{"compound": "hexagonal Be2LaN2Cl", "space_group": "P-6m2, hexagonal", "method": "PET-MAD-S 1.6+D3(BJ) (machine-learned potential)", "lowest optical phonon at the zone centre (negative if imaginary) [cm⁻¹]": -84.24}
{"compound": "Ge", "space_group": "Cmcm", "method": "Tersoff (force field)", "lowest optical phonon at the zone centre (negative if imaginary) [cm⁻¹]": 28.32}
{"compound": "orthorhombic Ti2TaAl5", "space_group": "Pmm2, orthorhombic", "method": "PET-OMAD-S (machine-learned potential)", "lowest optical phonon at the zone centre (negative if imaginary) [cm⁻¹]": 140.3}
{"compound": "SiGe", "space_group": "P-6m2", "method": "CHGNet 0.3.0 (machine-learned potential)", "lowest optical phonon at the zone centre (negative if imaginary) [cm⁻¹]": 28.12}
{"compound": "rhombohedral ordered In0.5Ga0.5SbN2", "space_group": "R3m, rhombohedral", "method": "PET-OMAD-S (machine-learned potential)", "lowest optical phonon at the zone centre (negative if imaginary) [cm⁻¹]": 71.66}
{"compound": "trigonal GdScO3", "space_group": "P3m1, trigonal", "method": "DFT-PBE", "lowest optical phonon at the zone centre (negative if imaginary) [cm⁻¹]": 130.8}
{"compound": "monoclinic LiSbSe2", "space_group": "Cm, monoclinic", "method": "DFT-PBEsol", "lowest optical phonon at the zone centre (negative if imaginary) [cm⁻¹]": 40.69}
{"compound": "hexagonal ordered In0.5Ga0.5Te", "space_group": "P-6m2, hexagonal", "method": "PBE+D3(BJ)", "lowest optical phonon at the zone centre (negative if imaginary) [cm⁻¹]": 18.41}
{"compound": "CdSnO3", "space_group": "R32", "method": "DFT-r2SCAN", "lowest optical phonon at the zone centre (negative if imaginary) [cm⁻¹]": 82.47}
{"compound": "monoclinic ScNbVMo", "space_group": "Pm, monoclinic", "method": "PET-OMAD-S (machine-learned potential)", "lowest optical phonon at the zone centre (negative if imaginary) [cm⁻¹]": 125.3}
{"compound": "Pb2BiTaO6", "space_group": "R-3", "method": "DFT-PBE", "lowest optical phonon at the zone centre (negative if imaginary) [cm⁻¹]": 32.25}
{"compound": "orthorhombic MnFe2Pt4Ni5", "space_group": "Pmm2, orthorhombic", "method": "SevenNet-l3i5 (machine-learned potential)", "lowest optical phonon at the zone centre (negative if imaginary) [cm⁻¹]": 55.78}
{"compound": "SnCdSSe", "system": "isolated sheet", "method": "PET-OMat-S (machine-learned potential)", "lowest optical phonon at the zone centre (negative if imaginary) [cm⁻¹]": 64.59}
{"compound": "tetragonal Cs2RbBr3", "space_group": "I4/mmm, tetragonal", "method": "SevenNet-l3i5 (machine-learned potential)", "lowest optical phonon at the zone centre (negative if imaginary) [cm⁻¹]": 14.23}
{"compound": "trigonal GaIn2B3Sb6", "space_group": "P3m1, trigonal", "method": "PET-MAD-S 1.6 (machine-learned potential)", "lowest optical phonon at the zone centre (negative if imaginary) [cm⁻¹]": 24.84}
{"compound": "WSeO6", "space_group": "P4/mmm", "method": "PET-OMat-S (machine-learned potential)", "lowest optical phonon at the zone centre (negative if imaginary) [cm⁻¹]": -282.7}
{"compound": "HfPtSi", "space_group": "Pnma", "method": "PET-OMat-S+D3(BJ) (machine-learned potential)", "lowest optical phonon at the zone centre (negative if imaginary) [cm⁻¹]": 84.93}
{"compound": "rhombohedral Cr4MoN5", "space_group": "R-3m, rhombohedral", "method": "MACE-MPA-0 (machine-learned potential)", "lowest optical phonon at the zone centre (negative if imaginary) [cm⁻¹]": -62.69}
{"compound": "tetragonal ZrAu2", "space_group": "I4/mmm, tetragonal", "method": "PET-OMat-S (machine-learned potential)", "lowest optical phonon at the zone centre (negative if imaginary) [cm⁻¹]": 95.79}
{"compound": "Ta2Nb2AsP3", "space_group": "C2", "method": "PET-OMAD-S (machine-learned potential)", "lowest optical phonon at the zone centre (negative if imaginary) [cm⁻¹]": 105.2}
{"compound": "WC-type NbN", "system": "(0001)-plane biaxial strain: +1%, cell clamped out of plane", "method": "DFT-r2SCAN", "lowest optical phonon at the zone centre (negative if imaginary) [cm⁻¹]": 503.1}
{"compound": "rhombohedral ordered AlP0.8As0.2", "space_group": "R3m, rhombohedral", "method": "GFN1-xTB (tight binding)", "lowest optical phonon at the zone centre (negative if imaginary) [cm⁻¹]": 51.27}
{"compound": "cubic Ru2AlO4", "space_group": "Fd-3m, cubic", "method": "PET-OMat-S (machine-learned potential)", "lowest optical phonon at the zone centre (negative if imaginary) [cm⁻¹]": 167.4}
{"compound": "wurtzite GaAs", "space_group": "P63mc", "method": "GFN1-xTB (tight binding)", "lowest optical phonon at the zone centre (negative if imaginary) [cm⁻¹]": 47.01}